First-principles data

Formula & Space group & System & measured & Theory & Remark & Result \\
\hline
BiBa$_2$SbO$_6$ & P4/mmm & +3.6% [001]/[110] shear strain & - & DFT (PBE) & - & N(E) within ~0.2 eV of E$_F$ 0.161 states/eV per atom; strain-induced change in total energy 3.595 meV/atom; τ 1.835 GPa \\
Mg$_2$Ca & I4/mmm & - & - & LAK & - & N(E) within ~0.2 eV of E$_F$ 0.446 states/eV per atom \\
1T-NbTe$_2$ & P$\bar{3}$m1 & +3.38% [1$\bar{1}$00]/[0001] shear strain & - & DFT (r2SCAN) & - & N(E) within ~0.2 eV of E$_F$ 0.606 states/eV per atom; mean Fermi velocity ⟨v$_F$⟩ 4.864 10⁵ m/s \\
Pt$_2$Si$_3$ & P6$_3$/mmc & (0001) biaxial strain, ε$_∥$ = -2.25%, ε$_⊥$ = 0 & - & revPBE & - & N(E) within ~0.2 eV of E$_F$ 0.289 states/eV per atom; strain-induced change in total energy 19.98 meV/atom; mean in-plane stress (negative in compression) -9.088 GPa \\
Ti3VC2N2 & Cm & -3.6% biaxial strain in the (001) plane & - & r²SCAN+rVV10 & - & N(E) within ~0.2 eV of E$_F$ 0.383 states/eV per atom \\
FeAl$_3$Co$_4$ & P4/mmm & (100) plane strained biaxially by +3% & - & PW91 & doubtful & N(E) within ~0.2 eV of E$_F$ 0.346 states/eV per atom; spin polarization P close to the Fermi level 37.88 % \\
CrTa$_2$Si$_6$ & C222 & - & - & DFT (PBE) & - & N(E) within ~0.2 eV of E$_F$ 0.398 states/eV per atom \\
SiSn & P3m1 & - & - & rSCAN & - & N(E) within ~0.2 eV of E$_F$ 0.146 states/eV per atom \\
ordered Al$_{0.75}$In$_{0.25}$ & I4/mmm & (001) plane strained biaxially by -1% & - & DFT (PBEsol) & - & N(E) within ~0.2 eV of E$_F$ 0.445 states/eV per atom; mean Fermi velocity ⟨v$_F$⟩ 14.26 10⁵ m/s \\
Nb3ZrC2 & Cm & - & - & DFT (r2SCAN) & - & N(E) within ~0.2 eV of E$_F$ 0.624 states/eV per atom \\
Ni & - & - & shear modulus = 76 GPa (typical value), Young's modulus = 207 GPa (fcc, average), C11 = 244 GPa (fcc, single crystal) & optB88-vdW & - & N(E) within ~0.2 eV of E$_F$ 1.690 states/eV per atom; mean Fermi velocity ⟨v$_F$⟩ 2.729 10⁵ m/s; spin polarization P close to the Fermi level -79.75 %; Voigt–Reuss–Hill shear modulus 89.41 GPa; VRH-averaged elastic modulus E 233.3 GPa; C$_{11}$ 274.2 GPa \\
RuNiSi4 & P4/mmm & - & - & DFT (LDA) & - & N(E) within ~0.2 eV of E$_F$ 0.349 states/eV per atom \\
ReMoSe$_4$ & P$\bar{6}$m2 & in the MoReS$_4$ lattice & - & rev-vdW-DF2 & - & N(E) within ~0.2 eV of E$_F$ 0.457 states/eV per atom \\
Co$_4$VTa & F$\bar{4}$3m & - & - & DFT (LDA) & - & N(E) within ~0.2 eV of E$_F$ 1.781 states/eV per atom; largest single-site spin moment (m$_{max}$) 0.000 μ_B \\
AlBiPAs & P3m1 & in the InAlPAs lattice & - & PBE+D3(BJ) & - & N(E) within ~0.2 eV of E$_F$ 0.284 states/eV per atom; mean Fermi velocity ⟨v$_F$⟩ 5.603 10⁵ m/s \\
ThCr2Si2-type Ni$_2$BaAs$_2$ & - & +3% [001] uniaxial strain & - & rSCAN & - & N(E) within ~0.2 eV of E$_F$ 0.750 states/eV per atom \\
Al$_2$NiNb & I4/mmm & - & - & DFT (PBE) & - & N(E) within ~0.2 eV of E$_F$ 0.839 states/eV per atom; mean Fermi velocity ⟨v$_F$⟩ 2.771 10⁵ m/s \\
WC & P6$_3$mc & - & - & RPBE & - & N(E) within ~0.2 eV of E$_F$ 0.256 states/eV per atom; mean Fermi velocity ⟨v$_F$⟩ 3.324 10⁵ m/s \\
AuPtNb$_6$ & Pm$\bar{3}$ & (001) plane strained biaxially by -2.4% & - & DFT (PBE) & - & N(E) within ~0.2 eV of E$_F$ 1.199 states/eV per atom; strain-induced change in total energy 29.39 meV/atom; mean in-plane stress (negative in compression) -11.16 GPa \\
TiCoO$_2$Br$_2$ & - & 2D sheet, ΔL/L$_0$ = +2% along the in-plane direction orthogonal to a shortest lattice vector, other dimensions clamped & - & DFT (PBEsol) & - & N(E) within ~0.2 eV of E$_F$ 0.454 states/eV per atom; spin polarization P close to the Fermi level -75.98 %; largest single-site spin moment (m$_{max}$) 2.391 μ_B; strain-induced change in total energy 3.244 meV/atom; uniaxial stress (tension positive) 2.528 N/m \\
Ti2HgC2 & P4mm & - & - & DFT (r2SCAN) & - & N(E) within ~0.2 eV of E$_F$ 0.258 states/eV per atom \\
MnFePt6 & P4/mmm & - & - & DFT (PBEsol) & - & N(E) within ~0.2 eV of E$_F$ 0.820 states/eV per atom; spin polarization P close to the Fermi level 3.84 %; largest single-site spin moment (m$_{max}$) 3.830 μ_B \\
SnZrSe$_4$ & P$\bar{4}$m2 & - & - & DFT (r2SCAN) & - & N(E) within ~0.2 eV of E$_F$ 0.151 states/eV per atom \\
PtPdGeSi & Pm & (001) plane strained biaxially by +1.5% & - & DFT (PBEsol) & - & N(E) within ~0.2 eV of E$_F$ 0.244 states/eV per atom; strain-induced change in total energy 4.374 meV/atom; mean in-plane stress (negative in compression) 3.200 GPa \\
rock-salt ScAs & Fm-3m & - & - & DFT (PBEsol) & - & N(E) within ~0.2 eV of E$_F$ 0.138 states/eV per atom; isotropically averaged Drude plasma energy 3.143 eV; direction-averaged resistivity scaling figure of merit (ρ$_{0λ}$) 36.84 10⁻¹⁶ Ω m² \\
AlLa$_3$B & Pm$\bar{3}$m & - & - & LDA+SOC & - & N(E) within ~0.2 eV of E$_F$ 1.042 states/eV per atom \\
1T-VS$_2$ & - & in the VSe$_2$ lattice & - & LDA (VWN) & - & N(E) within ~0.2 eV of E$_F$ 0.841 states/eV per atom; mean Fermi velocity ⟨v$_F$⟩ 2.498 10⁵ m/s; spin polarization P close to the Fermi level 3.13 %; largest single-site spin moment (m$_{max}$) 0.241 μ_B \\
Si$_4$C$_3$Ge & Cm & -3% [100] uniaxial strain & - & DFT (PBE) & - & N(E) within ~0.2 eV of E$_F$ 0.123 states/eV per atom; strain-induced change in total energy 10.48 meV/atom; σ (uniaxial, tension positive) -8.575 GPa \\
Pd2BiSb & P-6m2 & - & - & DFT (PBEsol) & - & N(E) within ~0.2 eV of E$_F$ 0.485 states/eV per atom; mean Fermi velocity ⟨v$_F$⟩ 7.814 10⁵ m/s \\
ordered Si$_{0.5}$Ge$_{0.25}$Sn$_{0.25}$ & P$\bar{6}$m2 & (0001) plane strained biaxially by +2.4% & - & DFT (PBEsol) & - & N(E) within ~0.2 eV of E$_F$ 0.138 states/eV per atom; strain-induced change in total energy 12.65 meV/atom; mean in-plane stress (negative in compression) 3.434 GPa \\
MoW$_2$ & P$\bar{3}$m1 & (0001) plane strained biaxially by -1.5% & - & SCAN & - & N(E) within ~0.2 eV of E$_F$ 0.450 states/eV per atom; mean Fermi velocity ⟨v$_F$⟩ 8.623 10⁵ m/s \\
Cd2Ge2P3Cl3 & C2/m & - & - & r²SCAN+D3(BJ) & - & N(E) within ~0.2 eV of E$_F$ 0.278 states/eV per atom \\